Simulation summary

With r²SCAN, we obtain for Gd2Cr3O12 (C2/c) a volume of 13.1 Å³ per atom. Calculations on Fe9Ni8Te4 (P4/m) with r²SCAN yield a volume of 15.1 Å³ per atom. With r2SCAN+rVV10, we obtain for PbGe4O10 (Pnnm) a volume of 10.0 Å³ per atom. With r²SCAN, we obtain for Ta7Al (Im-3m) a volume of 17.6 Å³ per atom.